At the rev-vdW-DF2 level, the neutral point defect Ir_Sn (4-fold site) in Sr-Ir-Zn-Sn compound Sr2Ir4ZnSn3 in P-4m2 (30-atom cell, μi = μi(pure element)) (remark: doubtful: it includes the strain energy of another functional's geometry) shows a ΔEf of 0.85 eV.
According to GFN1-xTB (tight binding), Si2C in I41/amd has a density of states within about 0.4 eV of the Fermi energy of 0.184 states/eV per atom.